Relaxed structures from a DFT study of iPrOH adsorbed on fluorinated anatase TiO2(101), with 5.2 terminal F and 5.2 bridging F per nm²

They can include metastable forms and reference structures, such as a clean host or a free molecule. Learned potentials proposed many of the starting structures, and made any amorphous part.

A slab (C3F24H8O85Ti48), relaxed in r2SCAN+rVV10 with the first 42 atoms held:
168
Lattice="11.3252 0 0 0 10.2475 0 0 0 36" pbc="T T F"
F 3.767 3.546 5.002
F 7.538 3.544 5.002
F 11.314 3.545 5
F 1.879 8.669 5.002
F 5.65 8.667 5.001
F 9.429 8.669 5.001
F 3.764 1.224 6.089
F 7.542 1.224 6.09
F 11.317 1.224 6.089
F 1.877 6.347 6.089
F 5.652 6.347 6.089
F 9.429 6.348 6.089
Ti 3.766 3.128 6.697
Ti 7.542 3.128 6.697
Ti 11.317 3.127 6.695
Ti 1.878 8.25 6.697
Ti 5.652 8.25 6.696
Ti 9.428 8.251 6.696
O 1.878 3.411 6.979
O 5.653 3.412 6.982
O 9.428 3.411 6.98
O 3.765 8.535 6.982
O 7.541 8.535 6.98
O 11.316 8.536 6.98
O 3.765 4.921 7.495
O 7.541 4.921 7.494
O 11.316 4.92 7.494
O 1.878 10.044 7.495
O 5.653 10.044 7.493
O 9.428 10.045 7.494
Ti 3.766 0.142 7.724
Ti 7.541 0.141 7.724
Ti 11.317 0.142 7.724
Ti 1.879 5.265 7.725
Ti 5.654 5.265 7.725
Ti 9.43 5.266 7.725
O 3.767 1.957 8.402
O 7.542 1.957 8.403
O 11.316 1.958 8.403
O 1.879 7.081 8.402
O 5.655 7.081 8.403
O 9.43 7.081 8.403
O 1.881 4.925 9.568
O 5.655 4.924 9.569
O 9.431 4.925 9.567
O 3.765 10.049 9.566
O 7.539 10.048 9.568
O 11.313 10.05 9.567
Ti 3.768 1.676 10.264
Ti 7.544 1.677 10.265
Ti 11.319 1.676 10.264
Ti 1.874 6.798 10.261
Ti 5.652 6.802 10.266
Ti 9.428 6.802 10.265
O 1.883 2.021 10.467
O 5.656 2.021 10.468
O 9.431 2.019 10.468
O 3.763 7.141 10.467
O 7.539 7.144 10.469
O 11.314 7.144 10.469
O 3.77 3.508 11.031
O 7.543 3.509 11.026
O 11.319 3.509 11.024
O 1.876 8.633 11.023
O 5.652 8.632 11.023
O 9.426 8.633 11.027
Ti 1.881 3.849 11.233
Ti 5.656 3.857 11.219
Ti 9.433 3.855 11.219
Ti 3.761 8.976 11.22
Ti 7.539 8.98 11.219
Ti 11.315 8.982 11.226
O 0.003 0.593 11.907
O 3.771 0.587 11.904
O 7.546 0.589 11.905
O 1.868 5.713 11.907
O 5.645 5.713 11.909
O 9.421 5.713 11.904
O 1.883 3.556 13.102
O 5.667 3.557 13.099
O 9.442 3.554 13.091
O 3.76 8.675 13.09
O 7.531 8.682 13.097
O 11.31 8.687 13.096
Ti 0.002 0.295 13.779
Ti 3.774 0.283 13.771
Ti 7.55 0.292 13.775
Ti 1.865 5.412 13.765
Ti 5.645 5.415 13.778
Ti 9.423 5.418 13.773
O 1.889 0.637 13.985
O 5.662 0.637 13.973
O 9.437 0.652 13.962
O 3.756 5.76 13.973
O 7.529 5.768 13.975
O 11.307 5.759 13.984
O 3.778 2.123 14.524
O 7.543 2.122 14.55
O 1.868 7.25 14.53
O 5.646 7.246 14.548
O 9.421 7.248 14.54
O 0.003 2.122 14.573
Ti 5.658 2.464 14.736
Ti 9.437 2.469 14.742
Ti 3.752 7.581 14.75
Ti 7.532 7.591 14.744
Ti 1.899 2.448 14.786
Ti 11.308 7.595 14.759
O 5.616 4.343 15.437
O 1.868 4.351 15.434
O 9.381 4.352 15.412
O 3.79 9.464 15.42
O 7.574 9.481 15.429
O 11.32 9.482 15.424
O 1.967 2.204 16.639
O 5.635 2.182 16.617
O 9.426 2.213 16.613
O 3.732 7.303 16.61
O 7.532 7.331 16.615
O 11.319 7.34 16.61
Ti 1.826 4.023 17.24
Ti 9.4 4.058 17.248
Ti 5.617 4.049 17.274
Ti 0.06 9.22 17.27
Ti 3.747 9.171 17.256
Ti 7.583 9.172 17.262
O 11.271 4.462 17.398
O 7.517 4.391 17.493
O 1.909 9.521 17.485
O 5.685 9.52 17.486
O 9.457 9.528 17.516
O 3.719 4.328 17.585
O 3.773 0.719 18.047
O 0.035 0.791 18.016
O 5.614 5.88 18.003
O 7.57 0.774 18.063
O 1.858 5.88 18.054
O 9.391 5.904 18.055
Ti 5.736 1.04 18.253
Ti 9.528 1.062 18.313
Ti 3.72 6.167 18.313
Ti 7.51 6.174 18.312
Ti 11.284 6.199 18.293
Ti 1.996 1.094 18.579
F 1.374 2.93 18.873
F 5.725 2.961 18.9
F 9.468 2.987 18.897
F 0 8.092 18.899
F 3.794 8.078 18.901
F 7.549 8.08 18.91
F 1.601 0.062 19.95
F 5.579 0.673 20.007
F 9.497 0.681 20.026
F 11.304 5.734 19.991
F 3.762 5.785 20.034
F 7.455 5.75 20.013
O 3.22 2.027 20.087
H 3.95 1.446 20.364
H 2.479 3.804 20.758
C 2.851 2.894 21.226
H 4.877 3.629 21.342
H 0.862 2.073 21.48
C 4.121 3.189 21.991
C 1.768 2.248 22.059
H 4.523 2.279 22.446
H 2.106 1.296 22.473
H 3.901 3.898 22.789
H 1.515 2.915 22.885

A slab (C3F24H8O85Ti48), relaxed in r2SCAN+rVV10 with the first 42 atoms held:
168
Lattice="11.3252 0 0 0 10.2475 0 0 0 36" pbc="T T F"
F 3.767 3.546 5.002
F 7.538 3.544 5.002
F 11.314 3.545 5
F 1.879 8.669 5.002
F 5.65 8.667 5.001
F 9.429 8.669 5.001
F 3.764 1.224 6.089
F 7.542 1.224 6.09
F 11.317 1.224 6.089
F 1.877 6.347 6.089
F 5.652 6.347 6.089
F 9.429 6.348 6.089
Ti 3.766 3.128 6.697
Ti 7.542 3.128 6.697
Ti 11.317 3.127 6.695
Ti 1.878 8.25 6.697
Ti 5.652 8.25 6.696
Ti 9.428 8.251 6.696
O 1.878 3.411 6.979
O 5.653 3.412 6.982
O 9.428 3.411 6.98
O 3.765 8.535 6.982
O 7.541 8.535 6.98
O 11.316 8.536 6.98
O 3.765 4.921 7.495
O 7.541 4.921 7.494
O 11.316 4.92 7.494
O 1.878 10.044 7.495
O 5.653 10.044 7.493
O 9.428 10.045 7.494
Ti 3.766 0.142 7.724
Ti 7.541 0.141 7.724
Ti 11.317 0.142 7.724
Ti 1.879 5.265 7.725
Ti 5.654 5.265 7.725
Ti 9.43 5.266 7.725
O 3.767 1.957 8.402
O 7.542 1.957 8.403
O 11.316 1.958 8.403
O 1.879 7.081 8.402
O 5.655 7.081 8.403
O 9.43 7.081 8.403
O 1.881 4.926 9.567
O 5.656 4.924 9.569
O 9.43 4.925 9.567
O 3.765 10.048 9.567
O 7.539 10.048 9.568
O 11.314 10.049 9.567
Ti 3.768 1.675 10.264
Ti 7.543 1.677 10.265
Ti 11.319 1.676 10.264
Ti 1.875 6.798 10.262
Ti 5.651 6.802 10.266
Ti 9.428 6.801 10.265
O 1.882 2.018 10.468
O 5.656 2.02 10.469
O 9.43 2.018 10.468
O 3.763 7.142 10.467
O 7.539 7.143 10.469
O 11.314 7.144 10.469
O 3.77 3.508 11.028
O 7.543 3.509 11.024
O 11.318 3.509 11.022
O 1.876 8.633 11.026
O 5.652 8.632 11.024
O 9.426 8.633 11.027
Ti 1.881 3.849 11.232
Ti 5.656 3.857 11.217
Ti 9.432 3.854 11.219
Ti 3.761 8.976 11.221
Ti 7.539 8.979 11.219
Ti 11.315 8.981 11.226
O -0.001 0.592 11.907
O 3.773 0.586 11.905
O 7.545 0.588 11.907
O 1.87 5.714 11.906
O 5.644 5.713 11.91
O 9.421 5.712 11.905
O 1.883 3.557 13.096
O 5.667 3.556 13.097
O 9.44 3.553 13.091
O 3.763 8.675 13.094
O 7.531 8.678 13.097
O 11.308 8.685 13.097
Ti 0.001 0.292 13.778
Ti 3.772 0.281 13.772
Ti 7.549 0.289 13.775
Ti 1.866 5.407 13.766
Ti 5.644 5.415 13.779
Ti 9.424 5.417 13.773
O 1.887 0.633 13.978
O 5.661 0.63 13.978
O 9.436 0.644 13.969
O 3.756 5.758 13.978
O 7.53 5.766 13.975
O 11.307 5.759 13.981
O 3.779 2.122 14.517
O 7.542 2.121 14.543
O 1.869 7.248 14.531
O 9.421 7.246 14.543
O 0 2.121 14.563
O 5.645 7.244 14.551
Ti 5.657 2.462 14.729
Ti 9.437 2.465 14.742
Ti 7.532 7.588 14.743
Ti 1.896 2.445 14.783
Ti 3.751 7.581 14.754
Ti 11.31 7.592 14.758
O 1.862 4.347 15.43
O 5.621 4.339 15.436
O 9.386 4.35 15.414
O 0.007 9.479 15.429
O 3.774 9.467 15.429
O 7.572 9.476 15.431
O 1.962 2.193 16.62
O 5.638 2.176 16.612
O 9.424 2.207 16.611
O 3.732 7.308 16.615
O 7.531 7.326 16.616
O 11.32 7.333 16.61
Ti 1.836 4.001 17.238
Ti 9.405 4.052 17.248
Ti 5.618 4.048 17.273
Ti 0.054 9.209 17.271
Ti 3.746 9.164 17.261
Ti 7.584 9.163 17.261
O 11.278 4.438 17.416
O 7.516 4.378 17.504
O 1.907 9.504 17.526
O 5.679 9.52 17.48
O 9.457 9.521 17.513
O 3.72 4.329 17.566
O 0.033 0.789 18.012
O 5.616 5.873 18.009
O 9.394 5.896 18.042
O 3.763 0.723 18.078
O 7.571 0.768 18.06
O 1.858 5.877 18.051
Ti 5.741 1.039 18.233
Ti 9.53 1.059 18.311
Ti 3.716 6.154 18.326
Ti 7.514 6.165 18.312
Ti 11.292 6.186 18.294
Ti 1.986 1.04 18.629
F 1.458 2.911 18.867
F 5.68 2.953 18.898
F 9.468 2.977 18.899
F 3.807 8.063 18.911
F 7.543 8.076 18.909
F 11.308 8.079 18.899
F 1.497 0.027 19.988
F 5.589 0.683 19.999
F 9.499 0.673 20.024
F 3.745 5.746 20.036
F 11.296 5.729 19.993
F 7.476 5.752 20.015
O 3.169 1.872 20.241
H 4.032 1.416 20.278
H 0.649 2.394 21.197
H 1.654 3.857 21.277
C 2.743 2.033 21.645
C 1.489 2.868 21.705
H 2.542 1.023 22.018
H 4.113 3.656 21.98
H 4.811 2.053 22.292
C 3.908 2.661 22.379
H 1.212 2.99 22.753
H 3.663 2.751 23.438

A slab (C3F24H8O85Ti48), relaxed in r2SCAN+rVV10 with the first 42 atoms held:
168
Lattice="11.3252 0 0 0 10.2475 0 0 0 36" pbc="T T F"
F 3.767 3.546 5.002
F 7.538 3.544 5.002
F 11.314 3.545 5
F 1.879 8.669 5.002
F 5.65 8.667 5.001
F 9.429 8.669 5.001
F 3.764 1.224 6.089
F 7.542 1.224 6.09
F 11.317 1.224 6.089
F 1.877 6.347 6.089
F 5.652 6.347 6.089
F 9.429 6.348 6.089
Ti 3.766 3.128 6.697
Ti 7.542 3.128 6.697
Ti 11.317 3.127 6.695
Ti 1.878 8.25 6.697
Ti 5.652 8.25 6.696
Ti 9.428 8.251 6.696
O 1.878 3.411 6.979
O 5.653 3.412 6.982
O 9.428 3.411 6.98
O 3.765 8.535 6.982
O 7.541 8.535 6.98
O 11.316 8.536 6.98
O 3.765 4.921 7.495
O 7.541 4.921 7.494
O 11.316 4.92 7.494
O 1.878 10.044 7.495
O 5.653 10.044 7.493
O 9.428 10.045 7.494
Ti 3.766 0.142 7.724
Ti 7.541 0.141 7.724
Ti 11.317 0.142 7.724
Ti 1.879 5.265 7.725
Ti 5.654 5.265 7.725
Ti 9.43 5.266 7.725
O 3.767 1.957 8.402
O 7.542 1.957 8.403
O 11.316 1.958 8.403
O 1.879 7.081 8.402
O 5.655 7.081 8.403
O 9.43 7.081 8.403
O 1.881 4.925 9.569
O 5.655 4.924 9.569
O 9.431 4.925 9.567
O 3.765 10.049 9.566
O 7.539 10.048 9.567
O 11.314 10.05 9.567
Ti 3.768 1.677 10.264
Ti 7.544 1.678 10.265
Ti 11.32 1.677 10.264
Ti 1.875 6.795 10.262
Ti 5.652 6.801 10.266
Ti 9.429 6.801 10.265
O 1.883 2.021 10.467
O 5.656 2.022 10.468
O 9.431 2.02 10.467
O 3.764 7.14 10.467
O 7.54 7.143 10.469
O 11.315 7.143 10.47
O 3.77 3.508 11.032
O 7.544 3.509 11.027
O 11.32 3.509 11.025
O 1.877 8.633 11.021
O 5.652 8.632 11.022
O 9.427 8.633 11.025
Ti 1.881 3.85 11.236
Ti 5.656 3.857 11.218
Ti 9.433 3.855 11.22
Ti 3.761 8.976 11.217
Ti 7.54 8.979 11.217
Ti 11.316 8.981 11.225
O 0.003 0.593 11.906
O 3.77 0.587 11.903
O 7.547 0.589 11.904
O 1.871 5.711 11.91
O 5.646 5.713 11.91
O 9.422 5.713 11.905
O 1.884 3.554 13.105
O 5.666 3.556 13.099
O 9.442 3.554 13.092
O 3.761 8.676 13.088
O 7.532 8.681 13.095
O 11.313 8.686 13.094
Ti 0.003 0.295 13.777
Ti 3.772 0.286 13.769
Ti 7.551 0.293 13.773
Ti 1.868 5.404 13.772
Ti 5.646 5.414 13.78
Ti 9.426 5.417 13.773
O 1.888 0.637 13.984
O 5.662 0.637 13.97
O 9.438 0.651 13.962
O 3.758 5.757 13.977
O 7.532 5.765 13.977
O 11.309 5.756 13.984
O 3.778 2.122 14.529
O 7.544 2.123 14.544
O 1.871 7.248 14.528
O 5.647 7.245 14.546
O 9.423 7.248 14.536
O 0.003 2.121 14.575
Ti 5.659 2.464 14.733
Ti 9.438 2.467 14.743
Ti 3.753 7.583 14.743
Ti 7.534 7.59 14.739
Ti 1.897 2.448 14.795
Ti 11.311 7.592 14.756
O 1.867 4.346 15.443
O 5.619 4.34 15.437
O 9.39 4.353 15.415
O 3.789 9.467 15.415
O 7.574 9.48 15.426
O 11.322 9.478 15.421
O 1.962 2.197 16.644
O 5.646 2.179 16.615
O 9.418 2.211 16.611
O 3.734 7.311 16.607
O 7.537 7.331 16.611
O 11.323 7.334 16.606
Ti 3.751 9.175 17.249
Ti 1.834 4.007 17.256
Ti 5.62 4.05 17.276
Ti 9.404 4.054 17.25
Ti 0.055 9.216 17.265
Ti 7.586 9.167 17.258
O 11.279 4.441 17.423
O 7.518 4.38 17.504
O 1.91 9.519 17.487
O 5.685 9.524 17.477
O 9.457 9.522 17.511
O 3.722 4.332 17.581
O 0.03 0.797 17.988
O 5.622 5.881 17.989
O 9.395 5.9 18.041
O 3.772 0.727 18.054
O 7.573 0.77 18.067
O 1.86 5.88 18.059
Ti 5.745 1.041 18.241
Ti 9.533 1.061 18.311
Ti 3.724 6.172 18.305
Ti 7.515 6.171 18.308
Ti 11.292 6.193 18.293
Ti 1.995 1.053 18.595
F 1.44 2.916 18.901
F 5.686 2.954 18.901
F 9.467 2.978 18.899
F 3.798 8.09 18.895
F 7.544 8.079 18.906
F 11.318 8.088 18.892
F 1.491 0.01 19.932
F 5.578 0.677 20.003
F 9.517 0.669 20.022
F 11.295 5.745 19.994
F 3.793 5.821 20.025
F 7.468 5.756 20.01
O 3.158 1.851 20.206
H 4.004 1.381 20.335
H 2.41 4.218 21.221
H 1.481 1.946 21.381
C 2.552 2.09 21.531
C 2.837 3.517 21.934
H 3.912 3.696 21.999
H 2.875 0.044 22.144
C 3.087 1.054 22.494
H 4.167 1.171 22.621
H 2.394 3.711 22.913
H 2.62 1.185 23.471

A slab (C3F24H8O85Ti48), relaxed in r2SCAN+rVV10 with the first 42 atoms held:
168
Lattice="11.3252 0 0 0 10.2475 0 0 0 36" pbc="T T F"
F 3.767 3.546 5.002
F 7.538 3.544 5.002
F 11.314 3.545 5
F 1.879 8.669 5.002
F 5.65 8.667 5.001
F 9.429 8.669 5.001
F 3.764 1.224 6.089
F 7.542 1.224 6.09
F 11.317 1.224 6.089
F 1.877 6.347 6.089
F 5.652 6.347 6.089
F 9.429 6.348 6.089
Ti 3.766 3.128 6.697
Ti 7.542 3.128 6.697
Ti 11.317 3.127 6.695
Ti 1.878 8.25 6.697
Ti 5.652 8.25 6.696
Ti 9.428 8.251 6.696
O 1.878 3.411 6.979
O 5.653 3.412 6.982
O 9.428 3.411 6.98
O 3.765 8.535 6.982
O 7.541 8.535 6.98
O 11.316 8.536 6.98
O 3.765 4.921 7.495
O 7.541 4.921 7.494
O 11.316 4.92 7.494
O 1.878 10.044 7.495
O 5.653 10.044 7.493
O 9.428 10.045 7.494
Ti 3.766 0.142 7.724
Ti 7.541 0.141 7.724
Ti 11.317 0.142 7.724
Ti 1.879 5.265 7.725
Ti 5.654 5.265 7.725
Ti 9.43 5.266 7.725
O 3.767 1.957 8.402
O 7.542 1.957 8.403
O 11.316 1.958 8.403
O 1.879 7.081 8.402
O 5.655 7.081 8.403
O 9.43 7.081 8.403
O 1.876 4.925 9.567
O 5.651 4.924 9.569
O 9.425 4.925 9.569
O 3.768 10.049 9.568
O 7.542 10.049 9.566
O 11.319 10.05 9.568
Ti 3.764 1.677 10.265
Ti 7.539 1.676 10.264
Ti 11.313 1.676 10.264
Ti 1.879 6.802 10.265
Ti 5.656 6.802 10.266
Ti 9.433 6.798 10.261
O 1.877 2.02 10.467
O 5.652 2.021 10.468
O 9.425 2.02 10.469
O 3.769 7.144 10.468
O 7.545 7.141 10.468
O 11.319 7.144 10.469
O 3.764 3.509 11.026
O 7.537 3.508 11.031
O 11.313 3.509 11.024
O 1.882 8.634 11.027
O 5.656 8.632 11.023
O 9.432 8.633 11.023
Ti 9.426 3.849 11.233
Ti 1.875 3.855 11.219
Ti 5.652 3.857 11.219
Ti 3.769 8.98 11.219
Ti 7.547 8.976 11.22
Ti 11.317 8.982 11.226
O 3.762 0.59 11.906
O 7.537 0.587 11.905
O 11.305 0.594 11.907
O 1.887 5.713 11.904
O 5.662 5.713 11.909
O 9.44 5.713 11.907
O 1.865 3.554 13.091
O 5.64 3.557 13.1
O 9.425 3.556 13.103
O 3.776 8.682 13.097
O 7.547 8.675 13.09
O 11.323 8.687 13.096
Ti 3.757 0.292 13.775
Ti 7.534 0.282 13.771
Ti 11.306 0.295 13.779
Ti 1.884 5.419 13.773
Ti 5.663 5.415 13.778
Ti 9.442 5.412 13.765
O 5.645 0.637 13.973
O 9.419 0.637 13.985
O 1.871 0.653 13.963
O 0.001 5.759 13.984
O 3.778 5.768 13.975
O 7.551 5.76 13.973
O 3.765 2.123 14.55
O 7.529 2.123 14.524
O 1.887 7.248 14.54
O 5.662 7.246 14.548
O 9.439 7.25 14.531
O 11.304 2.123 14.573
Ti 1.87 2.469 14.743
Ti 5.65 2.464 14.737
Ti 3.776 7.591 14.744
Ti 7.555 7.581 14.75
Ti 9.409 2.448 14.786
Ti 0 7.595 14.76
O 5.692 4.343 15.437
O 1.926 4.352 15.412
O 9.439 4.352 15.434
O 3.734 9.481 15.429
O 7.517 9.464 15.42
O 11.313 9.482 15.424
O 1.881 2.213 16.613
O 5.672 2.183 16.617
O 9.341 2.205 16.64
O 3.776 7.331 16.615
O 7.576 7.303 16.61
O 11.314 7.34 16.61
Ti 9.482 4.024 17.24
Ti 1.907 4.058 17.248
Ti 5.69 4.05 17.274
Ti 3.724 9.171 17.262
Ti 7.56 9.172 17.256
Ti 11.247 9.22 17.27
O 0.037 4.463 17.398
O 3.791 4.392 17.493
O 1.85 9.528 17.516
O 5.622 9.52 17.487
O 9.399 9.522 17.484
O 7.589 4.328 17.585
O 7.534 0.718 18.047
O 11.273 0.791 18.016
O 5.693 5.88 18.003
O 3.738 0.774 18.064
O 1.916 5.904 18.055
O 9.45 5.88 18.055
Ti 5.571 1.041 18.254
Ti 1.78 1.062 18.314
Ti 0.024 6.199 18.294
Ti 3.797 6.174 18.312
Ti 7.588 6.168 18.313
Ti 9.311 1.095 18.578
F 9.936 2.929 18.872
F 1.84 2.987 18.897
F 5.582 2.961 18.901
F 3.759 8.08 18.911
F 7.515 8.078 18.901
F 11.308 8.092 18.899
F 9.705 0.061 19.949
F 1.81 0.682 20.027
F 5.73 0.675 20.008
F 0.003 5.734 19.991
F 3.852 5.75 20.013
F 7.544 5.787 20.034
O 8.088 2.029 20.085
H 7.358 1.447 20.361
H 8.835 3.804 20.757
C 8.458 2.896 21.223
H 6.434 3.639 21.333
H 10.442 2.065 21.485
C 7.186 3.196 21.984
C 9.534 2.244 22.06
H 6.779 2.288 22.438
H 9.19 1.294 22.474
H 7.406 3.904 22.784
H 9.788 2.91 22.887

A slab (C3F24H8O85Ti48), relaxed in r2SCAN+rVV10 with the first 42 atoms held:
168
Lattice="11.3252 0 0 0 10.2475 0 0 0 36" pbc="T T F"
F 3.767 3.546 5.002
F 7.538 3.544 5.002
F 11.314 3.545 5
F 1.879 8.669 5.002
F 5.65 8.667 5.001
F 9.429 8.669 5.001
F 3.764 1.224 6.089
F 7.542 1.224 6.09
F 11.317 1.224 6.089
F 1.877 6.347 6.089
F 5.652 6.347 6.089
F 9.429 6.348 6.089
Ti 3.766 3.128 6.697
Ti 7.542 3.128 6.697
Ti 11.317 3.127 6.695
Ti 1.878 8.25 6.697
Ti 5.652 8.25 6.696
Ti 9.428 8.251 6.696
O 1.878 3.411 6.979
O 5.653 3.412 6.982
O 9.428 3.411 6.98
O 3.765 8.535 6.982
O 7.541 8.535 6.98
O 11.316 8.536 6.98
O 3.765 4.921 7.495
O 7.541 4.921 7.494
O 11.316 4.92 7.494
O 1.878 10.044 7.495
O 5.653 10.044 7.493
O 9.428 10.045 7.494
Ti 3.766 0.142 7.724
Ti 7.541 0.141 7.724
Ti 11.317 0.142 7.724
Ti 1.879 5.265 7.725
Ti 5.654 5.265 7.725
Ti 9.43 5.266 7.725
O 3.767 1.957 8.402
O 7.542 1.957 8.403
O 11.316 1.958 8.403
O 1.879 7.081 8.402
O 5.655 7.081 8.403
O 9.43 7.081 8.403
O 1.878 4.925 9.568
O 5.653 4.924 9.568
O 9.429 4.925 9.568
O 3.766 10.049 9.568
O 7.54 10.048 9.568
O 11.316 10.049 9.568
Ti 3.766 1.676 10.265
Ti 7.541 1.677 10.264
Ti 11.316 1.677 10.264
Ti 1.878 6.8 10.265
Ti 5.654 6.801 10.265
Ti 9.429 6.8 10.265
O 1.879 2.02 10.467
O 5.653 2.02 10.468
O 9.428 2.02 10.468
O 3.766 7.144 10.467
O 7.541 7.143 10.468
O 11.316 7.144 10.468
O 3.766 3.509 11.027
O 7.541 3.509 11.027
O 11.316 3.509 11.027
O 1.878 8.632 11.026
O 5.654 8.632 11.026
O 9.429 8.632 11.026
Ti 1.878 3.855 11.223
Ti 5.653 3.856 11.22
Ti 9.429 3.855 11.221
Ti 3.766 8.979 11.221
Ti 7.541 8.979 11.22
Ti 11.316 8.98 11.221
O 3.766 0.589 11.907
O 7.541 0.589 11.907
O 11.316 0.589 11.907
O 1.879 5.713 11.908
O 5.654 5.713 11.908
O 9.429 5.713 11.908
O 1.878 3.556 13.097
O 5.654 3.556 13.096
O 9.428 3.555 13.096
O 3.766 8.679 13.095
O 7.541 8.679 13.095
O 11.316 8.68 13.096
Ti 3.764 0.286 13.774
Ti 7.542 0.287 13.774
Ti 11.316 0.287 13.775
Ti 1.878 5.41 13.776
Ti 5.653 5.412 13.775
Ti 9.429 5.41 13.775
O 1.878 0.635 13.976
O 5.653 0.636 13.976
O 9.428 0.636 13.975
O 3.766 5.759 13.976
O 7.541 5.759 13.976
O 11.316 5.759 13.978
O 3.765 2.122 14.539
O 7.541 2.122 14.541
O 11.316 2.122 14.54
O 1.878 7.246 14.54
O 5.654 7.246 14.54
O 9.429 7.245 14.54
Ti 5.652 2.461 14.741
Ti 9.429 2.46 14.749
Ti 3.765 7.583 14.748
Ti 7.542 7.584 14.745
Ti 11.316 7.585 14.748
Ti 1.878 2.46 14.751
O 1.88 4.348 15.433
O 5.653 4.348 15.432
O 9.428 4.347 15.431
O 3.763 9.47 15.429
O 7.544 9.47 15.429
O 11.315 9.473 15.432
O 1.878 2.191 16.611
O 5.649 2.19 16.608
O 9.431 2.192 16.612
O 3.765 7.313 16.612
O 7.54 7.315 16.611
O 11.318 7.317 16.611
Ti 1.878 4.03 17.264
Ti 5.653 4.04 17.263
Ti 9.43 4.035 17.262
Ti 3.76 9.155 17.26
Ti 7.545 9.159 17.26
Ti 11.317 9.156 17.262
O 3.766 4.366 17.52
O 7.542 4.37 17.513
O 11.316 4.364 17.515
O 1.877 9.489 17.514
O 5.652 9.492 17.503
O 9.43 9.491 17.514
O 3.764 0.755 18.026
O 7.541 0.756 18.023
O 11.316 0.755 18.043
O 1.877 5.879 18.033
O 5.654 5.876 18.045
O 9.431 5.882 18.023
Ti 1.879 1.036 18.338
Ti 5.652 1.035 18.292
Ti 9.431 1.038 18.327
Ti 3.761 6.16 18.332
Ti 7.545 6.165 18.319
Ti 11.316 6.159 18.329
F 1.873 2.934 18.912
F 5.666 2.934 18.898
F 9.422 2.942 18.911
F 3.77 8.067 18.908
F 7.535 8.071 18.906
F 11.316 8.062 18.91
F 1.891 0.597 20.025
F 5.65 0.633 20.01
F 9.408 0.619 20.023
F 11.306 5.734 20.022
F 3.752 5.756 20.029
F 7.569 5.762 20.021
H 5.704 4.332 20.929
H 7.313 2.472 21.301
H 5.03 2.042 21.425
O 4.69 2.815 21.888
C 5.715 3.812 21.897
C 7.086 3.189 22.096
H 7.861 3.956 22.083
H 4.35 5.196 22.812
C 5.356 4.809 22.977
H 6.057 5.645 22.968
H 7.128 2.663 23.052
H 5.388 4.332 23.958
